First-principles data

ωB97M-V/SMD//B3LYP-D4 run on aqueous cleavage of the Si-O bond of SiF-O at a corner of the prism Si6O9, on the edge between its two triangles, whose other corners bear H (a cluster model of SiO2) by water, 3 further explicit waters, in pure water, an alternative to the lowest path found, associative path (remark: this method missed its lab check) finished: ΔG‡(25 °C, largest rise from reactants or any earlier minimum) = 62.5 kJ mol⁻¹
r2SCAN-D4/SMD//B3LYP-D4 run on Si-O bond breaking by acid hydrolysis (H3O⁺, aqueous) in the Si(OH)2F-OSi(OH)3 cluster model of SiO2, no further explicit waters, etchant at 1 mol/L, associative path (remark: this method missed its lab check; with so few waters the barrier may be far off) finished: ΔG‡(25 °C, largest rise from reactants or any earlier minimum) = 99.4 kJ mol⁻¹, log₁₀(k_TST/s⁻¹) per bond (25 °C, [etchant] = 1 M) = -4.6
r2SCAN-D4/SMD//B3LYP-D4 run on breaking of the silicon-silicon bond in Si(SiH3)F2-SiH3 (a molecular model of silicon) by the F⁻ ion in water, 2 further explicit waters, etchant at 1 mol/L, associative path (remark: this method missed its lab check) finished: ΔG‡(25 °C, largest rise from reactants or any earlier minimum) = 59.0 kJ mol⁻¹, log₁₀(k_TST/s⁻¹) per bond (25 °C, [etchant] = 1 M) = 2.5
PBE0-D3(BJ)/SMD//B3LYP-D4 run on reaction of H3PO4 with TiF3–OTi(OH)3 (model compound for TiO2) that cleaves the Ti–O linkage in aqueous solution, 3 further explicit waters, etchant at 1 mol/L, an alternative to the lowest path found, a path on which the metal first binds the new group (remark: this method missed its lab check; the metal has fewer neighbors than in many solids, so may react far more easily than its film; the metal may hold too few waters; ωB97M-V's barriers on metals are below measured ones; forms with a further bridge, which can be much lower, were left out) finished: ΔG‡(25 °C, largest rise from reactants or any earlier minimum) = 55.1 kJ mol⁻¹